- Cu1 O1 Sc1 Se1 in R3̄m, #166: PBEsol (remark: without LO-TO splitting) highest phonon wavenumber at q = 0 (without LO–TO splitting) 506 cm^-1
- Nb2Ni in Fmmm: HSE06 (remark: without LO-TO splitting) highest phonon wavenumber at q = 0 (without LO–TO splitting) 230 cm^-1
- Pb₂ZnWO₆ (lead zinc tungstate) in Fm3̄m, #225: PET-OMat-S (machine-learned potential) (remark: without LO-TO splitting) highest phonon wavenumber at q = 0 (without LO–TO splitting) 809 cm^-1
- Al1 Co4 U1 in F4̄3m, #216: PBEsol (remark: without LO-TO splitting) highest phonon wavenumber at q = 0 (without LO–TO splitting) 386 cm^-1
- Pd2 Se6 Te1 in P3̄1m, #162: HSE06 (remark: without LO-TO splitting) highest phonon wavenumber at q = 0 (without LO–TO splitting) 225 cm^-1
- Co5 Mo1 Si4 in P4/mmm, #123: PBEsol (remark: without LO-TO splitting) highest phonon wavenumber at q = 0 (without LO–TO splitting) 403 cm^-1
- Ir3Se2Te4 in C2/m: PBEsol (remark: without LO-TO splitting) highest phonon wavenumber at q = 0 (without LO–TO splitting) 236 cm^-1
- Cd3 Mg3 S4 Se2 in P3m1, #156: r2SCAN (remark: without LO-TO splitting) highest phonon wavenumber at q = 0 (without LO–TO splitting) 375 cm^-1
- Ir3 O8 Ta1 in R3̄, #148: SevenNet-0 (machine-learned potential) (remark: without LO-TO splitting) highest phonon wavenumber at q = 0 (without LO–TO splitting) 728 cm^-1
- O8 Sb1 V3 Zn2 in R3̄m, #166: PET-OMat-S (machine-learned potential) (remark: not the ground state; without LO-TO splitting) highest phonon wavenumber at q = 0 (without LO–TO splitting) 580 cm^-1
- Ca2 Hg1 O3 in P3̄m1, #164: PBEsol (remark: without LO-TO splitting) highest phonon wavenumber at q = 0 (without LO–TO splitting) 459 cm^-1
- Mg2 S4 Se3 Zn5 in R3m, #160: PET-MAD-S 1.6 (machine-learned potential) (remark: without LO-TO splitting) highest phonon wavenumber at q = 0 (without LO–TO splitting) 379 cm^-1
- ScAuLiAl in F-43m: BEEF-vdW (remark: without LO-TO splitting) highest phonon wavenumber at q = 0 (without LO–TO splitting) 413 cm^-1
- Ba2 O1 Si2 Y2 in I4/mmm, #139: MACE-MPA-0+D3(BJ) (machine-learned potential) (remark: without LO-TO splitting) highest phonon wavenumber at q = 0 (without LO–TO splitting) 371 cm^-1
- As1 B1 Ba1 S4 in C2/m, #12: PET-MAD-S 1.6+D3(BJ) (machine-learned potential) (remark: without LO-TO splitting) highest phonon wavenumber at q = 0 (without LO–TO splitting) 956 cm^-1
- Ag1 Ba1 Na1 Se2 in Cmme, #67: SevenNet-l3i5+D3(BJ) (machine-learned potential) (remark: without LO-TO splitting) highest phonon wavenumber at q = 0 (without LO–TO splitting) 329 cm^-1